DFT results

When a Pt substitutional on Au (Pt_Au) in hexagonal AsAuLa [P63/mmc, No. 194] (1/8 substitution) is calculated with r²SCAN+D3(BJ)+SOC, the average DOS within approximately ±0.4 eV of the Fermi level is 0.595 states/eV per atom. When a neutral Pd vacancy (site 2 of 5) in Pd12Zn3Bi [P4/mmm] (32-atom cell) is calculated with r2SCAN meta-GGA, the mean outward relaxation of the nearest neighbours around the defect is -0.028 angstrom and the maximum displacement of a host atom from its unrelaxed position is 0.052 angstrom.